First-principles data

According to DFT (r2SCAN), the (11-20) surface of RuPt (space group P-6m2) (4.1 Å film) has a mean nearest-neighbor separation of 2.492 angstrom, a film thickness measured between the outermost atomic centers of 2.688 angstrom and a minimum nearest-neighbour distance of 2.352 angstrom.

At the DFT (PBEsol) level, a chromium atom occupying a titanium lattice site (Cr_Ti) (3-fold site) in ε-TiO (1 in 18) shows a substitution energy of 2.94 eV.

At the DFT (PBEsol) level, Cd3S2Te (space group C2/c) shows a formation energy from the elements of -0.40 eV per atom.

At the MS0 level, a (001) film of Sr3Rh4Zn2 (about 8 Å thick (on the ordered crystal's own axes), with Ir for the outermost Rh) (remark: doubtful) shows a work function of 2.90 eV.

According to DFT (r2SCAN), a neutral Nb-on-Ta antisite (next to 6 Mo, 2 Nb and 6 Ta) in Ta4NbMo3 (space group Pmmm) (32-atom cell, from the pure elements) has a defect formation energy of 0.08 eV.

According to DFT (r2SCAN), the (100) surface of AgHg2AlS4 (space group I-42m) (5.8 Å film) has a CBM depth below vacuum of 4.19 eV.

At the MS0 level, AuYSi (space group P6_3mc) shows a N(E) within ~0.4 eV of EF of 0.412 states/eV per atom.

According to DFT (r2SCAN), LaBiO3 (space group P21/c) (remark: doubtful) has a mh* (harmonic average over directions) of 2.028 mₑ.

According to PET-OMat-S (machine-learned potential), a neutral Rh vacancy (14-fold site) in Y2Rh5P2 (space group P4/mmm) (36-atom cell, from the pure elements) has a defect formation energy of 1.21 eV.

At the DFT (PBEsol) level, the (101) surface of Nb5Cr4Fe (space group P4/mmm) (9.0 Å film) (remark: doubtful) shows a N(E) within ~0.2 eV of EF of 0.964 states/eV per atom, a spin polarization near EF of 1.42 % and a highest spin moment of any atom of 2.885 μB.

At the BEEF-vdW level, the (010) surface of Sc2NiAs (space group Amm2) (9.1 Å film) shows a calculated electronic band gap of 0.00 eV.

According to optPBE-vdW, Ba2N2F (space group C2/c) has a N(E) within ~0.4 eV of EF of 0.371 states/eV per atom.

According to hybrid DFT (HSE06), ZnCoRhTa(110) (space group F-43m) (4.2 Å film) (remark: doubtful: it includes the strain energy of another functional's geometry) has a surface formation energy of 2.31 J/m^2.

According to DFT (PBEsol), a neutral lithium vacancy (V_Li) in Sr3Li4Si2N6 (space group C2/m) (45-atom cell, from the pure elements) has a defect formation energy of 2.11 eV.

At the MS1 level, PdMoHf2(110) (space group P4/mmm) (4.7 Å film) shows a work function of 4.13 eV.

According to LAK, a tin atom occupying an indium lattice site (Sn_In) in InCuAu (space group I4mm) (20% Sn) has a N(E) within ~0.4 eV of EF of 0.284 states/eV per atom.

At the r2SCAN+SOC level, BiSnPd2In (space group C2/m) shows a N(E) within ~0.4 eV of EF of 0.400 states/eV per atom.

At the hybrid DFT (HSE06) level, Pd2NiCoZr2Ge3 (space group Amm2) shows a N(E) within ~0.4 eV of EF of 0.433 states/eV per atom.

At the rev-vdW-DF2 level, a bromine atom occupying a selenium lattice site (Br_Se) (site 3 of 3) in Sb2Se3 (space group P2_1/m) (1 in 24) (remark: doubtful: it includes the strain energy of another functional's geometry) shows a substitution energy of -0.30 eV.

According to DFT (PBEsol), a neutral cesium vacancy (V_Cs) in BiNaCs2Cl6 (space group Fm-3m) (30-atom cell) has a net spin magnetic moment per cell of 0.995 μB and a highest spin moment of any atom of 0.056 μB.

According to DFT (r2SCAN), an antimony atom occupying a tin lattice site (Sb_Sn) (next to 3 Ag and 6 Lu) in SnAgLu (space group P31m) (1 in 9) has a lattice parameter a of 7.248 angstrom, a c-axis lattice parameter of 4.451 angstrom, a mean distance between the dopant and its 9 nearest neighbours of 3.021 angstrom and a volumetric strain based on volume per atom of -0.061 %.

At the DFT (r2SCAN) level, Au2RhSr8(010) (space group C2/m) (9.6 Å film) shows a calculated electronic band gap of 0.00 eV.

According to DFT (PBEsol), a hafnium atom occupying an aluminum lattice site (Hf_Al) in Al2NiO4 (space group I4_1/amd) (1 in 8) has a c-axis lattice parameter of 8.115 angstrom, a mean distance between the dopant and its 6 nearest neighbours of 2.083 angstrom and a volumetric strain based on volume per atom of 3.603 %.

At the HSE12s level, Rh2MoTi3(110) (space group P4/mmm) (8.8 Å film) shows a work function of 4.34 eV.

According to rVV10, a neutral zirconium vacancy (V_Zr) (site 2 of 3) in Zr5P2S4 (space group R-3m) (33-atom cell) has a N(E) within ~0.4 eV of EF of 0.419 states/eV per atom.

At the DFT (LDA) level, OsRb2Cl4Br2(101) (space group I4/mmm) (11.6 Å film) shows a total magnetic moment per atom of 0.22 Bohr magnetons per atom.

According to r2SCAN+D4, a neutral strontium vacancy (V_Sr) (site 2 of 2) in LaSr2NaS4 (space group P2/m) (32-atom cell, from the pure elements) has a defect formation energy of 7.93 eV.

At the HISS level, Ni2ZrLaGe2(11-20) (space group P-3m1) (6.3 Å film) shows a calculated electronic band gap of 0.00 eV.

According to hybrid DFT (HSE06), Pd4RhFe4(110) (space group I4/mmm) (11.2 Å film) has a total magnetic moment per atom of 1.78 Bohr magnetons per atom.

At the hybrid DFT (HSE06) level, CdMg5S6 (space group C2/m) shows a calculated electronic band gap of 3.07 eV.

At the DFT (PBEsol) level, SnAu2In2(010) (space group P2_1/m) (9.4 Å film) shows a surface formation energy of 0.72 J/m^2.

According to DFT (PBEsol), GaMg8 (space group I4/mmm) (remark: without LO-TO splitting) has a highest Γ-point phonon frequency of 248 cm-1.